Calculated properties

Task: estimate the HSE06@PBE result for a zinc-on-sodium substitution in elpasolite (dipotassium sodium hexafluoroaluminate) (1/4 substitution).
Answer: computed widest gap near the Fermi level 6.348 eV, computed gap between filled and empty levels 1.381 eV, net spin moment of the cell 1 μB and largest spin moment on one atom 0.448 μB

Task: estimate the optB88-vdW result for a magnesium-on-lithium substitution in Hg3Li (P63/mmc, #194) (+1.2% (0001) epitaxial strain, dopant fraction 1/6) (remark: doubtful: it includes the strain energy of another functional's geometry).
Answer: substitution energy 0.40 eV

Task: estimate the HSE06 result for the (100) surface of YAgTe2 (P-421m) (10.4 Å film).
Answer: computed smallest direct gap 1.219 eV

Q: What does r²SCAN give for a neutral vacancy on the aluminum sublattice (next to 6 Al and 6 Ni) in Al5Ni3 (C2/m, #12) (supercell of 32 atoms, under aluminum-rich conditions) (remark: doubtful: it includes the strain energy of another functional's geometry)?
A: The formation energy is 0.87 eV.

Task: estimate the PBE+D3(BJ) result for a two-dimensional (2D) nanosheet of ordered InSe0.5S0.5 (P63mc, #186) (2 layers thick) (remark: doubtful).
Answer: ionization energy 5.71 eV

Q: What does PBE give for a (0001)-oriented surface of akimotoite (magnesium metasilicate) (9.1 Å slab)?
A: The electron affinity is 1.11 eV.

Q: What does PBEsol give for a ReTa(100) slab (Cmmm, #65) (11.0 Å slab) (remark: doubtful: it includes the strain energy of another functional's geometry)?
A: The surface energy is 3.77 J/m2.

Task: estimate the r²SCAN result for a carbon-on-nitrogen substitution (site 3 of 5) in ordered Ta0.2Nb0.8N (Amm2, #38) (10% C-doped).
Answer: lattice constant a 2.873 Å, lattice constant b 2.959 Å, lattice constant c 25.65 Å, mean distance from the doped site to its 6 nearest neighbours 2.231 Å and change in volume per atom 0.465 %